Relaxed structures from a DFT study of As on Ga's site near the interface of HfO2 on GaAs(110)

They can include metastable forms and reference structures, such as a clean host or a free molecule. Learned potentials proposed many of the starting structures, and made any amorphous part.

A periodic cell (As49Ga47H4Hf39O78), relaxed in r2SCAN:
217
Lattice="11.3358 0 0 0 12.0234 0 -0.0142 0.5917 27.5038" pbc="T T T"
As 7.035 0.118 0.017
Ga 8.18 2.29 0.097
As 1.231 0.131 0.297
As 6.857 4.378 0.276
Ga 2.828 2.055 0.432
As 1.326 4.047 0.436
Ga 2.644 10.158 0.525
Ga 8.685 10.378 0.492
Ga 8.468 6.159 0.616
As 1.275 8.074 0.704
As 7.315 8.328 0.674
Ga 2.623 6.039 0.788
As 9.765 2.226 2.187
Ga 5.895 0.245 2.251
As 4.365 10.261 2.304
Ga 11.289 0.296 2.383
As 4.302 2.137 2.415
Ga 5.667 4.19 2.431
Ga 11.309 4.095 2.461
As 4.318 6.219 2.499
As 9.904 6.113 2.556
Ga 5.721 8.227 2.571
As 9.962 10.256 2.56
Ga 11.205 8.155 2.682
As 2.119 10.239 3.397
Ga 8.507 2.164 4.331
As 7.075 0.18 4.411
As 1.374 0.313 4.443
As 1.47 4.163 4.418
As 7.077 4.158 4.446
Ga 2.984 2.192 4.473
Ga 2.919 6.178 4.516
Ga 8.465 6.169 4.532
Ga 8.492 10.229 4.504
As 1.426 8.166 4.573
As 7.099 8.207 4.566
As 9.951 2.188 6.347
As 4.121 10.194 6.273
Ga 0.046 4.187 6.42
Ga 5.629 12.084 6.426
Ga 0.018 0.174 6.537
As 4.308 2.148 6.507
Ga 5.683 4.173 6.475
As 4.316 6.211 6.52
As 9.959 6.197 6.473
Ga 5.626 8.32 6.546
As 9.928 10.211 6.507
Ga 0.016 8.233 6.612
Ga 8.525 2.177 8.37
As 1.471 4.195 8.402
Ga 2.954 10.217 8.401
As 7.121 12.187 8.378
Ga 2.848 2.168 8.481
As 7.113 4.185 8.461
Ga 2.872 6.201 8.509
Ga 8.523 6.2 8.479
As 1.489 8.217 8.547
As 7.108 8.205 8.498
Ga 8.54 10.194 8.539
As 1.453 12.181 8.523
As 9.991 2.202 10.345
Ga 0.071 4.202 10.382
Ga 5.691 12.191 10.359
As 4.254 2.159 10.49
Ga 5.641 4.183 10.45
As 4.276 6.215 10.535
As 9.948 6.18 10.467
Ga 0.073 8.149 10.546
Ga 5.665 8.245 10.482
As 4.218 10.222 10.49
As 10.012 10.164 10.53
Ga 0.041 12.208 10.556
As 7.289 12.192 12.226
Ga 8.508 2.281 12.261
As 1.535 4.173 12.342
As 7.043 4.197 12.443
Ga 8.397 6.218 12.371
As 7.039 8.233 12.485
Ga 8.578 10.128 12.511
Ga 2.756 10.212 12.504
Ga 2.922 2.136 12.588
As 1.472 8.118 12.585
Ga 2.984 6.146 12.665
As 1.383 12.234 12.651
Ga 5.675 12.109 13.94
As 10.028 2.337 14.213
Ga -0.001 4.495 14.157
As 9.683 6.24 14.418
Ga 11.187 8.198 14.421
As 4.163 10.233 14.427
Ga 5.703 4.164 14.524
Ga 5.66 8.255 14.534
As 4.347 2.072 14.576
Ga 11.137 12.227 14.627
As 9.804 10.195 14.689
As 4.314 6.186 14.769
H 8.974 2.39 15.3
O 1.177 5.057 15.429
O 6.497 11.691 15.597
H 6.595 8.491 15.762
O 7.031 4.132 15.954
O 0.41 8.024 16.322
O 0.083 0.726 16.516
Hf 4.372 11.943 16.62
Hf 8.334 5.622 16.733
Hf 1.562 6.263 16.828
O 8.665 7.904 17.212
O 9.069 3.83 17.311
Hf 10.243 9.077 17.326
O 6.534 6.309 17.427
Hf 7.237 11.624 17.383
O 3.082 1.202 17.473
O 5.857 1.206 17.47
O 2.732 10.764 17.478
Hf 10.392 2.34 17.638
Hf 6.925 2.878 17.616
O 3.235 7.503 17.624
O 8.532 1.322 17.688
O 2.885 4.932 17.721
O 5.091 3.793 17.844
O 5.377 10.525 17.781
O 8.981 10.667 17.818
O 0.224 5.537 18.04
Hf 4.637 5.956 17.997
Hf 1.296 12.201 18.058
O 1.081 2.479 18.203
Hf 3.208 3.034 18.381
Hf 3.704 9.308 18.47
O 8.715 5.964 18.744
O 0.069 10.433 18.675
Hf 7.422 7.584 18.921
O 10.81 0.95 19.133
O 10.633 7.947 19.051
O 5.277 7.772 19.224
O 7.252 11.809 19.492
Hf 10.545 5.939 19.638
Hf 9.325 11.708 19.601
O 7.157 3.233 19.654
O 10.419 3.477 19.678
O 2.151 9.073 19.856
O 7.693 9.289 19.883
O 1.925 0.68 19.987
O 4.341 2.148 20.038
O 4.917 5.237 19.974
O 2.252 3.753 20.055
O 4.195 10.383 20.213
Hf 0.716 2.418 20.437
Hf 0.162 9.165 20.368
Hf 6.274 10.491 20.637
O 7.248 6.83 20.82
Hf 8.776 3.403 20.927
O 8.928 1.263 20.974
Hf 5.527 3.461 20.959
O 0.666 6.389 21.041
O 10.13 10.612 21.087
Hf 3.489 0.591 21.233
O 9.405 5.294 21.229
Hf 5.257 6.805 21.25
O 3.284 7.068 21.437
Hf 2.263 5.17 21.555
O 5.421 12.113 21.611
O 10.039 8.043 21.678
Hf 3.121 9.164 21.732
O 5.288 8.835 21.865
O 0.157 1.285 22.089
O 0.888 3.7 22.117
O 7.213 4.344 22.114
O 4.103 4.281 22.239
O 1.136 8.922 22.231
O 7.532 10.864 22.336
O 2.891 1.863 22.586
Hf 8.173 6.268 22.574
O 3.048 11.06 22.564
O 5.931 2.321 22.705
Hf 9.189 9.58 22.734
Hf 9.658 0.898 22.864
O 9.317 2.997 22.856
Hf 0.193 7.248 23.056
O 5.861 6.51 23.174
O 7.734 8.272 23.329
O 1.774 5.894 23.378
Hf 6.257 12.276 23.402
O 9.986 6.053 23.615
Hf 0.934 2.421 23.749
O 10.023 11.145 23.801
Hf 5.794 8.652 23.905
O 3.53 8.79 23.916
Hf 4.217 3.047 23.955
Hf 7.586 3.189 24
O 7.905 1.143 24.054
O 10.242 8.6 24.178
O 5.526 10.606 24.291
O 4.592 0.968 24.494
O 7.802 5.331 24.479
Hf 3.406 11.407 24.542
O 10.699 1.454 24.616
O 1.704 12.448 24.668
O 2.419 3.216 24.837
O 3.996 5.048 24.779
O 0.173 4.225 24.898
O 5.911 3.538 25.013
Hf 5.807 5.691 25.189
O 0.867 7.273 25.161
Hf 2.024 5.254 25.285
O 0.94 9.875 25.326
Hf 9.804 5.093 25.375
Hf 11.287 11.675 25.399
O 5.692 7.63 25.561
Hf 2.538 8.535 25.635
O 8.801 3.379 25.786
Hf 10.717 8.578 26.083
O 3.406 10.309 26.267
O 3.109 6.778 26.413
O 9.718 6.787 26.566
O 9.992 10.433 26.604
H 3.884 2.624 26.796
H 6.373 8.895 27.001

A periodic cell (As49Ga47H4Hf39O78, charge +2), relaxed in r2SCAN:
217
Lattice="11.3358 0 0 0 12.0234 0 -0.0142 0.5917 27.5038" pbc="T T T"
As 7.033 0.103 0.006
Ga 8.198 2.276 0.069
As 1.267 0.122 0.29
As 6.908 4.378 0.285
Ga 2.852 2.056 0.423
As 1.348 4.031 0.435
Ga 2.602 10.137 0.542
Ga 8.69 10.366 0.456
Ga 8.52 6.161 0.625
As 1.29 8.061 0.724
As 7.326 8.316 0.653
Ga 2.64 6.021 0.784
Ga 5.899 0.249 2.228
As 9.832 2.174 2.194
Ga 0.016 0.211 2.356
As 4.321 2.136 2.408
Ga 11.333 4.08 2.441
Ga 5.708 4.177 2.412
As 4.336 10.239 2.351
As 4.34 6.195 2.487
Ga 5.734 8.197 2.528
As 9.951 10.254 2.549
As 9.974 6.135 2.569
Ga 11.245 8.218 2.661
Ga 8.554 2.165 4.304
As 1.439 0.232 4.446
As 7.116 0.177 4.364
As 1.467 4.144 4.412
As 7.106 4.145 4.429
As 2.881 10.222 4.413
Ga 3.001 2.192 4.45
Ga 2.935 6.142 4.485
Ga 8.503 6.144 4.507
As 7.137 8.191 4.506
Ga 8.516 10.221 4.512
As 1.451 8.166 4.571
As 9.964 2.177 6.331
Ga 5.723 0.231 6.363
Ga 0.06 4.173 6.42
Ga 0.019 0.164 6.531
As 4.288 2.188 6.502
Ga 5.725 4.173 6.459
As 4.292 6.17 6.506
As 9.967 6.177 6.459
Ga 5.706 8.158 6.47
As 4.278 10.217 6.466
As 9.938 10.2 6.505
Ga 0.007 8.214 6.607
Ga 8.535 2.176 8.36
As 1.469 4.19 8.402
As 7.112 12.179 8.374
As 1.415 0.199 8.529
Ga 2.859 2.178 8.507
As 7.12 4.18 8.455
Ga 2.884 6.181 8.529
Ga 8.527 6.197 8.469
As 1.454 8.169 8.547
As 7.093 8.211 8.483
Ga 2.785 10.214 8.503
Ga 8.544 10.19 8.532
As 9.975 2.206 10.341
Ga 0.062 4.203 10.385
Ga 5.68 12.204 10.363
As 4.251 2.165 10.501
Ga 5.648 4.181 10.457
As 4.273 6.205 10.538
As 9.931 6.178 10.462
Ga 5.65 8.23 10.477
As 4.218 10.222 10.468
As 9.996 10.165 10.524
Ga 0.045 8.145 10.57
Ga 0.011 12.216 10.585
As 7.281 12.194 12.214
Ga 8.497 2.287 12.265
As 1.52 4.177 12.338
As 7.035 4.199 12.447
Ga 8.382 6.22 12.374
As 7.029 8.237 12.463
Ga 8.565 10.131 12.517
Ga 2.727 10.216 12.508
Ga 2.904 2.143 12.603
As 1.459 8.118 12.581
Ga 2.97 6.145 12.674
As 1.365 12.24 12.654
Ga 5.668 12.12 13.937
As 10.017 2.348 14.205
Ga 11.32 4.509 14.158
As 9.67 6.251 14.412
Ga 11.172 8.205 14.425
As 4.162 10.237 14.4
Ga 5.689 4.173 14.535
Ga 5.648 8.255 14.517
As 4.339 2.079 14.572
Ga 11.11 12.235 14.642
As 9.785 10.2 14.679
As 4.303 6.195 14.755
H 8.956 2.407 15.284
O 1.176 5.084 15.406
O 6.482 11.695 15.589
H 6.606 8.491 15.724
O 7.019 4.141 15.95
O 0.4 8.036 16.31
O 0.074 0.733 16.512
Hf 4.367 11.945 16.623
Hf 8.323 5.635 16.739
Hf 1.557 6.27 16.827
O 8.659 7.903 17.209
O 9.054 3.837 17.311
Hf 10.238 9.076 17.334
O 6.523 6.318 17.43
Hf 7.236 11.634 17.376
O 3.079 1.207 17.469
O 5.849 1.212 17.464
O 2.729 10.768 17.472
Hf 10.385 2.353 17.645
Hf 6.921 2.884 17.615
O 3.232 7.507 17.625
O 8.527 1.328 17.678
O 2.88 4.936 17.708
O 5.372 10.528 17.775
O 8.976 10.67 17.807
O 5.088 3.802 17.851
O 0.211 5.539 18.025
Hf 4.631 5.959 18.011
Hf 1.293 12.209 18.057
O 1.078 2.481 18.2
Hf 3.204 3.039 18.378
Hf 3.699 9.313 18.471
O 8.709 5.97 18.748
O 0.06 10.44 18.677
Hf 7.419 7.593 18.927
O 10.635 7.95 19.048
O 10.806 0.956 19.131
O 5.274 7.781 19.235
O 7.251 11.812 19.483
Hf 10.544 5.94 19.634
Hf 9.327 11.707 19.594
O 7.152 3.238 19.654
O 10.417 3.482 19.672
O 2.15 9.082 19.859
O 7.697 9.295 19.889
O 1.925 0.686 19.987
O 4.335 2.154 20.042
O 2.247 3.762 20.049
O 4.899 5.246 19.984
O 4.192 10.391 20.216
Hf 0.716 2.422 20.434
Hf 0.161 9.171 20.367
Hf 6.272 10.501 20.632
O 7.246 6.835 20.824
Hf 8.774 3.405 20.922
O 8.928 1.266 20.972
Hf 5.522 3.468 20.957
O 0.667 6.395 21.038
O 10.128 10.617 21.086
Hf 3.488 0.596 21.237
O 9.408 5.294 21.228
Hf 5.254 6.819 21.252
Hf 2.269 5.173 21.549
O 3.282 7.081 21.455
O 5.424 12.121 21.61
O 10.04 8.046 21.677
Hf 3.119 9.178 21.733
O 5.286 8.846 21.877
O 0.16 1.289 22.089
O 0.893 3.706 22.118
O 7.212 4.347 22.113
O 4.099 4.28 22.245
O 1.135 8.934 22.236
O 7.527 10.861 22.34
O 2.887 1.868 22.595
Hf 8.179 6.268 22.568
O 3.061 11.069 22.58
O 5.931 2.326 22.713
Hf 9.188 9.586 22.724
Hf 9.66 0.908 22.858
O 9.315 3.001 22.857
Hf 0.199 7.253 23.044
O 5.863 6.515 23.18
O 7.744 8.271 23.334
O 1.775 5.9 23.377
Hf 6.259 12.276 23.4
O 9.992 6.062 23.617
Hf 0.947 2.422 23.741
O 10.032 11.148 23.795
Hf 5.813 8.665 23.905
O 3.535 8.827 23.939
Hf 4.218 3.047 23.956
Hf 7.575 3.188 23.985
O 7.906 1.144 24.055
O 10.247 8.608 24.176
O 5.539 10.612 24.317
O 4.591 0.964 24.498
O 7.808 5.325 24.475
O 10.712 1.456 24.617
Hf 3.42 11.394 24.56
O 1.716 12.438 24.681
O 3.997 5.056 24.777
O 2.423 3.215 24.852
O 0.179 4.231 24.904
O 5.912 3.546 25.023
Hf 5.81 5.699 25.166
O 0.882 7.282 25.171
Hf 2.026 5.256 25.271
O 0.959 9.873 25.349
Hf 9.805 5.09 25.363
Hf 11.29 11.674 25.374
O 5.691 7.636 25.563
Hf 2.559 8.538 25.642
O 8.807 3.369 25.789
Hf 10.732 8.574 26.062
O 3.415 10.31 26.332
O 3.114 6.778 26.427
O 9.737 6.782 26.573
O 10 10.432 26.605
H 3.918 2.607 26.803
H 6.4 8.835 26.969

A periodic cell (As49Ga47H4Hf39O78, charge +1, net moment 1 μB), relaxed in r2SCAN:
217
Lattice="11.3358 0 0 0 12.0234 0 -0.0142 0.5917 27.5038" pbc="T T T"
Ga 8.226 2.282 0.078
As 1.263 0.117 0.298
As 6.905 4.375 0.281
Ga 2.841 2.058 0.429
As 1.335 4.042 0.432
Ga 2.656 10.156 0.541
Ga 8.705 10.374 0.464
Ga 8.523 6.153 0.616
As 7.362 8.31 0.632
As 1.301 8.087 0.726
Ga 2.63 6.033 0.789
Ga 5.911 0.242 2.169
As 9.823 2.178 2.198
As 4.427 10.263 2.233
Ga 0.013 0.22 2.376
As 4.314 2.127 2.406
Ga 11.321 4.083 2.449
Ga 5.678 4.184 2.408
As 4.327 6.214 2.493
Ga 5.739 8.22 2.482
As 9.959 6.134 2.564
As 9.956 10.252 2.555
Ga 11.246 8.205 2.678
As 7.091 0.175 4.344
Ga 8.528 2.163 4.306
Ga 2.964 2.174 4.445
As 1.464 4.141 4.41
As 7.083 4.147 4.423
As 2.86 10.212 4.392
As 1.395 0.258 4.461
Ga 8.478 6.15 4.504
Ga 2.892 6.155 4.487
As 7.111 8.197 4.493
Ga 8.499 10.223 4.506
As 1.396 8.131 4.607
As 9.926 2.182 6.344
Ga 5.698 0.206 6.357
Ga 0.036 4.169 6.41
Ga 11.328 0.179 6.515
As 4.272 2.177 6.491
Ga 5.697 4.17 6.453
As 4.275 6.172 6.499
As 9.92 6.159 6.477
Ga 5.679 8.175 6.467
As 4.255 10.212 6.487
As 9.924 10.196 6.503
Ga 11.299 8.182 6.603
Ga 8.506 2.18 8.365
As 1.451 4.187 8.396
As 7.098 12.18 8.368
As 1.396 0.192 8.52
Ga 2.841 2.171 8.493
As 7.081 4.174 8.464
Ga 2.863 6.183 8.517
Ga 8.492 6.181 8.477
As 1.432 8.17 8.54
As 7.077 8.206 8.476
Ga 2.783 10.211 8.498
Ga 8.527 10.188 8.521
As 9.96 2.205 10.342
Ga 0.049 4.2 10.38
Ga 5.662 12.195 10.352
As 4.229 2.156 10.498
Ga 5.619 4.176 10.458
As 4.253 6.206 10.534
As 9.916 6.174 10.462
Ga 5.635 8.231 10.468
As 4.195 10.218 10.479
As 9.982 10.162 10.52
Ga 0.034 8.142 10.561
Ga 0 12.212 10.574
As 7.265 12.189 12.21
Ga 8.481 2.282 12.262
As 1.507 4.173 12.339
As 7.018 4.197 12.446
Ga 8.371 6.216 12.37
As 7.014 8.233 12.461
Ga 8.554 10.127 12.51
Ga 2.722 10.213 12.511
Ga 2.892 2.136 12.599
As 1.446 8.117 12.581
Ga 2.956 6.144 12.665
As 1.353 12.235 12.653
Ga 5.659 12.113 13.936
As 10.001 2.34 14.206
Ga 11.307 4.498 14.157
As 9.661 6.246 14.41
Ga 11.164 8.201 14.424
As 4.15 10.234 14.413
Ga 5.68 4.169 14.534
Ga 5.636 8.251 14.515
As 4.33 2.074 14.572
Ga 11.106 12.231 14.638
As 9.777 10.197 14.681
As 4.286 6.191 14.755
H 8.946 2.401 15.289
O 1.151 5.059 15.425
O 6.483 11.694 15.589
H 6.594 8.479 15.725
O 7.016 4.139 15.95
O 0.398 8.028 16.311
O 0.076 0.732 16.511
Hf 4.367 11.943 16.621
Hf 8.322 5.631 16.734
Hf 1.562 6.265 16.821
O 8.658 7.908 17.208
O 9.061 3.836 17.303
Hf 10.238 9.078 17.33
O 6.524 6.317 17.427
Hf 7.235 11.631 17.376
O 3.08 1.205 17.47
O 5.853 1.211 17.463
O 2.73 10.766 17.475
Hf 10.387 2.35 17.643
Hf 6.923 2.882 17.615
O 3.234 7.505 17.625
O 8.529 1.328 17.682
O 2.886 4.933 17.705
O 5.091 3.799 17.85
O 5.375 10.526 17.774
O 8.979 10.673 17.808
O 0.231 5.547 18.043
Hf 4.633 5.958 18.011
Hf 1.293 12.206 18.057
O 1.08 2.482 18.198
Hf 3.207 3.037 18.378
Hf 3.703 9.311 18.471
O 8.713 5.969 18.741
O 0.066 10.438 18.673
Hf 7.42 7.591 18.924
O 10.809 0.953 19.13
O 10.63 7.956 19.05
O 5.277 7.779 19.231
O 7.25 11.813 19.483
Hf 10.546 5.949 19.637
Hf 9.324 11.71 19.597
O 7.157 3.238 19.652
O 10.418 3.479 19.67
O 2.152 9.081 19.857
O 7.698 9.296 19.882
O 1.928 0.687 19.984
O 4.342 2.154 20.038
O 2.253 3.762 20.048
O 4.91 5.245 19.979
O 4.198 10.388 20.214
Hf 0.719 2.424 20.433
Hf 0.164 9.173 20.367
Hf 6.276 10.497 20.636
O 7.25 6.836 20.822
Hf 8.778 3.407 20.923
O 8.93 1.267 20.971
Hf 5.528 3.465 20.958
O 0.67 6.398 21.04
O 10.132 10.619 21.085
Hf 3.492 0.597 21.234
O 9.41 5.297 21.225
Hf 5.259 6.813 21.256
O 3.287 7.079 21.445
Hf 2.269 5.175 21.55
O 5.426 12.119 21.61
O 10.044 8.05 21.678
Hf 3.124 9.175 21.732
O 5.292 8.842 21.871
O 0.166 1.291 22.085
O 0.895 3.707 22.113
O 7.218 4.349 22.113
O 4.106 4.286 22.241
O 1.139 8.935 22.232
O 7.535 10.864 22.335
O 2.896 1.871 22.587
Hf 8.182 6.273 22.569
O 3.058 11.068 22.57
O 5.936 2.326 22.706
Hf 9.194 9.587 22.732
Hf 9.668 0.906 22.858
O 9.325 3.003 22.851
Hf 0.205 7.257 23.051
O 5.87 6.515 23.178
O 7.744 8.275 23.333
O 1.783 5.902 23.377
Hf 6.264 12.28 23.4
O 9.998 6.062 23.608
Hf 0.949 2.426 23.743
O 10.036 11.15 23.797
Hf 5.808 8.661 23.905
O 3.538 8.813 23.926
O 7.914 1.148 24.048
Hf 4.227 3.051 23.956
Hf 7.592 3.193 23.992
O 10.25 8.607 24.181
O 5.538 10.612 24.301
O 4.598 0.97 24.493
O 7.815 5.334 24.474
Hf 3.419 11.404 24.55
O 10.714 1.458 24.614
O 1.72 12.451 24.674
O 2.43 3.22 24.841
O 4.008 5.055 24.781
O 0.189 4.23 24.892
O 5.922 3.545 25.015
Hf 5.821 5.697 25.18
O 0.886 7.283 25.167
Hf 2.036 5.259 25.278
O 0.962 9.877 25.333
Hf 9.82 5.096 25.362
Hf 11.3 11.678 25.385
O 5.688 7.635 25.562
Hf 2.561 8.541 25.642
O 8.821 3.381 25.777
Hf 10.738 8.579 26.074
O 3.418 10.316 26.298
O 3.114 6.78 26.424
O 9.755 6.78 26.567
O 10.017 10.438 26.602
H 3.896 2.619 26.795
H 6.431 8.859 26.952
As 7.063 0.715 27.472

A periodic cell (As49Ga47H4Hf39O78, charge +1, net moment 1 μB), relaxed in r2SCAN:
217
Lattice="11.3358 0 0 0 12.0234 0 -0.0142 0.5917 27.5038" pbc="T T T"
Ga 8.201 2.275 0.085
As 1.233 0.13 0.301
As 6.9 4.379 0.285
Ga 2.838 2.049 0.43
As 1.331 4.035 0.432
Ga 8.704 10.384 0.463
Ga 8.538 6.14 0.616
As 7.399 8.3 0.6
Ga 2.603 10.16 0.552
As 1.297 8.069 0.722
Ga 2.639 6.016 0.792
Ga 5.885 0.259 2.21
As 9.807 2.185 2.187
As 4.372 10.261 2.272
Ga 0.036 0.245 2.419
As 4.297 2.138 2.419
Ga 11.313 4.077 2.447
Ga 5.673 4.181 2.41
Ga 5.761 8.215 2.432
As 4.324 6.211 2.498
As 9.954 10.282 2.548
As 9.963 6.141 2.571
Ga 11.226 8.232 2.649
Ga 8.529 2.172 4.3
As 1.426 0.199 4.432
As 7.105 0.177 4.351
Ga 2.921 2.109 4.445
As 1.446 4.098 4.409
As 7.083 4.16 4.423
As 3.609 9.193 4.404
Ga 2.85 6.115 4.487
Ga 8.479 6.162 4.506
As 7.101 8.205 4.491
Ga 8.508 10.213 4.505
As 1.386 8.131 4.572
As 9.924 2.189 6.337
Ga 0.035 0.19 6.445
Ga 5.712 0.238 6.353
Ga 0.035 4.167 6.407
Ga 5.693 4.183 6.45
As 4.267 2.193 6.476
As 4.284 6.201 6.488
As 9.944 6.182 6.466
Ga 5.733 8.194 6.537
As 4.3 10.234 6.523
As 9.934 10.224 6.502
Ga 11.318 8.22 6.603
Ga 8.516 2.175 8.363
As 1.459 4.189 8.391
As 7.103 12.18 8.369
As 1.387 0.204 8.5
Ga 2.85 2.169 8.484
As 7.095 4.181 8.453
Ga 2.88 6.182 8.506
Ga 8.536 6.169 8.486
As 1.445 8.172 8.541
As 7.138 8.19 8.521
Ga 2.774 10.223 8.496
Ga 8.549 10.196 8.525
As 9.967 2.209 10.342
Ga 0.069 4.196 10.383
Ga 5.671 12.199 10.354
As 4.239 2.162 10.492
Ga 5.635 4.178 10.454
As 4.264 6.209 10.53
As 9.941 6.168 10.476
Ga 5.651 8.23 10.477
As 4.205 10.22 10.47
As 9.997 10.169 10.525
Ga 0.046 8.145 10.56
Ga 0.013 12.219 10.568
As 7.273 12.192 12.212
Ga 8.49 2.284 12.264
As 1.524 4.172 12.342
As 7.026 4.199 12.446
Ga 8.38 6.218 12.374
As 7.023 8.236 12.475
Ga 8.565 10.13 12.513
Ga 2.733 10.213 12.505
Ga 2.908 2.136 12.598
As 1.457 8.118 12.581
As 1.365 12.237 12.649
Ga 2.97 6.144 12.665
Ga 5.667 12.113 13.939
As 10.012 2.342 14.207
Ga 11.319 4.5 14.157
As 9.669 6.245 14.414
Ga 11.173 8.201 14.425
As 4.155 10.237 14.412
Ga 5.688 4.17 14.535
Ga 5.643 8.255 14.527
As 4.339 2.074 14.574
Ga 11.116 12.233 14.637
As 9.788 10.198 14.682
As 4.296 6.192 14.758
H 8.957 2.402 15.291
O 1.165 5.067 15.421
O 6.488 11.692 15.592
H 6.592 8.487 15.742
O 7.02 4.139 15.953
O 0.401 8.03 16.315
O 0.078 0.731 16.513
Hf 4.368 11.943 16.623
Hf 8.325 5.631 16.738
Hf 1.56 6.266 16.827
O 8.66 7.906 17.211
O 9.061 3.836 17.308
Hf 10.239 9.078 17.333
O 6.525 6.316 17.43
Hf 7.236 11.63 17.38
O 3.08 1.205 17.471
O 5.852 1.211 17.465
O 2.73 10.766 17.477
Hf 10.388 2.349 17.646
Hf 6.923 2.882 17.617
O 3.233 7.505 17.628
O 8.529 1.327 17.684
O 2.884 4.933 17.71
O 5.374 10.527 17.778
O 8.979 10.672 17.811
O 5.09 3.799 17.851
O 0.222 5.543 18.038
Hf 4.633 5.958 18.011
Hf 1.294 12.205 18.059
O 1.079 2.481 18.202
Hf 3.207 3.037 18.381
Hf 3.701 9.31 18.475
O 8.711 5.968 18.747
O 0.065 10.436 18.677
Hf 7.419 7.59 18.928
O 10.808 0.952 19.133
O 10.63 7.952 19.053
O 5.275 7.779 19.234
O 7.25 11.812 19.487
Hf 10.545 5.944 19.639
Hf 9.325 11.709 19.601
O 7.155 3.237 19.655
O 10.417 3.479 19.674
O 2.151 9.08 19.861
O 7.696 9.295 19.884
O 1.928 0.685 19.987
O 4.34 2.153 20.04
O 4.909 5.245 19.981
O 2.251 3.761 20.051
O 4.196 10.387 20.218
Hf 0.718 2.423 20.436
Hf 0.162 9.169 20.371
Hf 6.274 10.497 20.638
O 7.248 6.837 20.826
Hf 8.776 3.405 20.927
O 8.929 1.266 20.975
Hf 5.526 3.465 20.961
O 0.668 6.397 21.04
O 10.129 10.616 21.087
Hf 3.489 0.596 21.239
O 9.408 5.296 21.228
Hf 5.257 6.812 21.258
O 3.285 7.079 21.453
Hf 2.266 5.174 21.554
O 5.424 12.118 21.612
O 10.041 8.047 21.683
Hf 3.121 9.176 21.738
O 5.289 8.841 21.877
O 0.162 1.289 22.087
O 0.891 3.706 22.115
O 7.214 4.347 22.114
O 4.104 4.285 22.244
O 1.136 8.932 22.236
O 7.529 10.859 22.34
O 2.891 1.873 22.588
Hf 8.18 6.271 22.574
O 3.057 11.069 22.575
O 5.933 2.325 22.709
Hf 9.191 9.585 22.735
Hf 9.664 0.905 22.863
O 9.319 3.002 22.857
Hf 0.2 7.255 23.057
O 5.868 6.513 23.181
O 7.742 8.273 23.34
O 1.776 5.899 23.38
Hf 6.259 12.277 23.404
O 9.994 6.059 23.614
Hf 0.947 2.423 23.744
O 10.032 11.149 23.798
Hf 5.806 8.662 23.909
O 3.533 8.826 23.937
Hf 4.221 3.049 23.958
Hf 7.584 3.188 23.995
O 7.909 1.143 24.052
O 10.246 8.605 24.185
O 5.538 10.611 24.313
O 4.593 0.966 24.494
O 7.81 5.328 24.477
O 10.712 1.458 24.615
Hf 3.416 11.396 24.56
O 1.719 12.449 24.674
O 2.426 3.219 24.844
O 4.002 5.054 24.781
O 0.184 4.224 24.894
O 5.915 3.543 25.02
Hf 5.814 5.695 25.181
O 0.885 7.286 25.167
Hf 2.031 5.258 25.281
O 0.958 9.876 25.337
Hf 9.814 5.083 25.364
Hf 11.299 11.679 25.387
O 5.674 7.633 25.563
Hf 2.557 8.542 25.653
O 8.806 3.37 25.786
Hf 10.734 8.579 26.077
O 3.406 10.321 26.32
O 3.11 6.776 26.426
O 9.765 6.765 26.567
O 10.017 10.445 26.602
H 3.894 2.614 26.797
H 6.472 8.839 26.918
As 7.024 0.704 27.499
